{"compound": "BaCN2", "space_group": "Pnma", "method": "r2SCAN+SOC", "spin splitting ΔEVB [meV]": 0.00, "α (VB spin splitting) [eV Å]": 0.00, "CB spin splitting [meV]": 0.00, "spin-splitting coefficient αCB [eV Å]": 0.00}
{"compound": "RbTl(CO3)2", "space_group": "C2/c", "method": "r2SCAN+SOC", "spin splitting ΔEVB [meV]": 0.00, "α (VB spin splitting) [eV Å]": 0.00, "CB spin splitting [meV]": 0.00, "spin-splitting coefficient αCB [eV Å]": 0.00}
{"compound": "cubic N12OP6Zn4", "space_group": "I-43m", "method": "r2SCAN+SOC", "spin splitting ΔEVB [meV]": 0.00, "CB spin splitting [meV]": 0.00}
{"compound": "cubic N11P6Rb3", "space_group": "P4_132", "method": "r2SCAN+SOC", "spin splitting ΔEVB [meV]": 0.00, "CB spin splitting [meV]": 0.00}
{"compound": "triclinic C2H7O2N3", "space_group": "P-1", "method": "r2SCAN+SOC", "spin splitting ΔEVB [meV]": 0.00, "α (VB spin splitting) [eV Å]": 0.00, "CB spin splitting [meV]": 0.00, "spin-splitting coefficient αCB [eV Å]": 0.00}
{"compound": "monoclinic C12H12N4", "space_group": "P2_1/c", "method": "r2SCAN+SOC", "spin splitting ΔEVB [meV]": 0.00, "α (VB spin splitting) [eV Å]": 0.00, "CB spin splitting [meV]": 0.00, "spin-splitting coefficient αCB [eV Å]": 0.00}
{"compound": "rhombohedral Ca2FN", "space_group": "R3m", "method": "r2SCAN+SOC", "spin splitting ΔEVB [meV]": 0.00, "CB spin splitting [meV]": 0.00}
{"compound": "monoclinic C8H4N2O2", "space_group": "P2_1/c", "method": "r2SCAN+SOC", "spin splitting ΔEVB [meV]": 0.00, "α (VB spin splitting) [eV Å]": 0.00, "CB spin splitting [meV]": 0.00, "spin-splitting coefficient αCB [eV Å]": 0.00}
{"compound": "triclinic C31H34Co3O6P3", "space_group": "P1", "method": "r2SCAN+SOC", "spin splitting ΔEVB [meV]": 5, "CB spin splitting [meV]": 0.00}
{"compound": "SrCaCd2O4", "space_group": "Cmmm", "method": "r2SCAN+SOC", "spin splitting ΔEVB [meV]": 0.00, "α (VB spin splitting) [eV Å]": 0.00, "CB spin splitting [meV]": 0.00, "spin-splitting coefficient αCB [eV Å]": 0.00}
{"compound": "KAuBrCl2", "space_group": "C2/m", "method": "r2SCAN+SOC", "spin splitting ΔEVB [meV]": 0.00, "α (VB spin splitting) [eV Å]": 0.00, "CB spin splitting [meV]": 0.00, "spin-splitting coefficient αCB [eV Å]": 0.00}
{"compound": "triclinic C14H16N10O8S2", "space_group": "P-1", "method": "r2SCAN+SOC", "spin splitting ΔEVB [meV]": 0.00, "α (VB spin splitting) [eV Å]": 0.00, "CB spin splitting [meV]": 0.00, "spin-splitting coefficient αCB [eV Å]": 0.00}
{"compound": "hexagonal BF2GaO3Ra", "space_group": "P6_3/m", "method": "r2SCAN+SOC", "spin splitting ΔEVB [meV]": 0.00, "α (VB spin splitting) [eV Å]": 0.00, "CB spin splitting [meV]": 0.00, "spin-splitting coefficient αCB [eV Å]": 0.00}
{"compound": "orthorhombic C2H6AlBr3Te", "space_group": "Pbcm", "method": "r2SCAN+SOC", "spin splitting ΔEVB [meV]": 0.00, "α (VB spin splitting) [eV Å]": 0.00, "CB spin splitting [meV]": 0.00, "spin-splitting coefficient αCB [eV Å]": 0.00}
{"compound": "monoclinic K2O6PbSc2", "space_group": "C2/m", "method": "r2SCAN+SOC", "spin splitting ΔEVB [meV]": 0.00, "α (VB spin splitting) [eV Å]": 0.00, "CB spin splitting [meV]": 0.00, "spin-splitting coefficient αCB [eV Å]": 0.00}
{"compound": "RhSeCl", "space_group": "P3m1", "method": "r2SCAN+SOC", "spin splitting ΔEVB [meV]": 93, "CB spin splitting [meV]": 61}
{"compound": "triclinic C8H12ClN3O", "space_group": "P-1", "method": "r2SCAN+SOC", "spin splitting ΔEVB [meV]": 0.00, "α (VB spin splitting) [eV Å]": 0.00, "CB spin splitting [meV]": 0.00, "spin-splitting coefficient αCB [eV Å]": 0.00}
{"compound": "monoclinic C12H16N2O4S", "space_group": "C2", "method": "r2SCAN+SOC", "spin splitting ΔEVB [meV]": 2, "CB spin splitting [meV]": 0.00}
{"compound": "tetragonal Br5GaIn4", "space_group": "I4/m", "method": "r2SCAN+SOC", "spin splitting ΔEVB [meV]": 0.00, "α (VB spin splitting) [eV Å]": 0.00, "CB spin splitting [meV]": 0.00, "spin-splitting coefficient αCB [eV Å]": 0.00}
{"compound": "monoclinic Br6InRb2Tl3", "space_group": "C2/m", "method": "r2SCAN+SOC", "spin splitting ΔEVB [meV]": 0.00, "α (VB spin splitting) [eV Å]": 0.00, "CB spin splitting [meV]": 0.00, "spin-splitting coefficient αCB [eV Å]": 0.00}
{"compound": "Be2GeO4", "space_group": "R-3", "method": "r2SCAN+SOC", "spin splitting ΔEVB [meV]": 0.00, "α (VB spin splitting) [eV Å]": 0.00, "CB spin splitting [meV]": 0.00, "spin-splitting coefficient αCB [eV Å]": 0.00}
{"compound": "coesite (O2Si)", "method": "r2SCAN+SOC", "spin splitting ΔEVB [meV]": 0.00, "α (VB spin splitting) [eV Å]": 0.00, "CB spin splitting [meV]": 0.00, "spin-splitting coefficient αCB [eV Å]": 0.00}
{"compound": "cubic MgO2", "space_group": "Pa-3", "method": "r2SCAN+SOC", "spin splitting ΔEVB [meV]": 0.00, "α (VB spin splitting) [eV Å]": 0.00, "CB spin splitting [meV]": 0.00, "spin-splitting coefficient αCB [eV Å]": 0.00}
{"compound": "Sr-åkermanite (Sr2MgSi2O7)", "space_group": "P-421m", "method": "r2SCAN+SOC", "spin splitting ΔEVB [meV]": 0.00, "CB spin splitting [meV]": 0.00}